With LDA (VWN), we obtain for Fe4CoMnO8 [F-43m, #216] a density of states within about 0.4 eV of the Fermi level of 0.912 states/eV per atom, a spin polarisation near the Fermi level of -80.82 % and a largest spin moment on one atom of 3.719 μB.

With PBE, we obtain for VTaBe2B2 [P-6m2, #187] a density of states within about 0.4 eV of the Fermi level of 0.162 states/eV per atom.

Calculations on Sn4Pd [Ccce, #68] with PBE yield a density of states within about 0.4 eV of the Fermi level of 0.415 states/eV per atom.

With PBEsol, we obtain for AlGaAs2 [P4/mmm] a density of states within about 0.4 eV of the Fermi level of 0.442 states/eV per atom.

Calculations on a neutral silicon-site vacancy (site 4 of 7) in W2Ta2GeSi7 [Cm, #8] (36-atom supercell) with PBEsol yield a density of states within about 0.4 eV of the Fermi level of 0.278 states/eV per atom.

Calculations on MoTaTe4 [P-6m2, #187] with rev-vdW-DF2 yield a density of states within about 0.4 eV of the Fermi level of 0.444 states/eV per atom.

With PBEsol, we obtain for a neutral iron-site vacancy (next to 2 Fe and 10 Mn) in Fe3Mn5 [I4/mmm, #139] (32-atom supercell) a density of states within about 0.4 eV of the Fermi level of 1.550 states/eV per atom, a spin polarisation near the Fermi level of -0.49 %, a net spin moment of the cell of 0.262 μB and a largest spin moment on one atom of 0.193 μB.

With r2SCAN, we obtain for Cd substituting for In (next to 1 P and 3 Sb) in In2PSb [R3m] (12.5% Cd) a density of states within about 0.4 eV of the Fermi level of 0.163 states/eV per atom.

Calculations on tin replacing antimony (site 2 of 2) in beta-Sb2Te3 (1/12 substitution) with r²SCAN+D3(BJ) yield a density of states within about 0.4 eV of the Fermi level of 0.549 states/eV per atom.

With r2SCAN, we obtain for aluminum replacing tin in Heusler SnFe2Ti [Fm-3m, #225] (25% Al doping) a density of states within about 0.4 eV of the Fermi level of 0.327 states/eV per atom.

With TPSS, we obtain for V2Ti2SiGe3 [Fmm2, #42] a density of states within about 0.4 eV of the Fermi level of 0.668 states/eV per atom.

With r²SCAN+D3(BJ)-ATM, we obtain for Pt3SnS2Se6 [P3m1, #156] a density of states within about 0.4 eV of the Fermi level of 0.117 states/eV per atom.

Calculations on Al4NiCo3Mn4Si4 [P-43m, #215] with PBE (remark: doubtful) yield a density of states within about 0.4 eV of the Fermi level of 0.565 states/eV per atom and an energy of mixing from MnCoAlSi and MnNiAlSi in the F-43m structure of -12.30 meV/atom.

With PBE, we obtain for selenium replacing nitrogen in TaHfN2 [P-6m2, #187] (1/18 substitution) a density of states within about 0.4 eV of the Fermi level of 0.328 states/eV per atom.

With r2SCAN, we obtain for Y3LaSe4 [Pm-3m, #221] a density of states within about 0.4 eV of the Fermi level of 0.508 states/eV per atom, a shear modulus (Hill average) of 32.91 GPa, a Young's modulus (Hill average) of 87.01 GPa, an elastic constant C11 of 201.1 GPa, an elastic constant C12 of 21.68 GPa and an elastic constant C44 of 14.20 GPa.

Calculations on cadmium replacing aluminum (site 2 of 5) in Al10MoW [P312, #149] (1/30 substitution) with PBE yield a density of states within about 0.4 eV of the Fermi level of 0.230 states/eV per atom.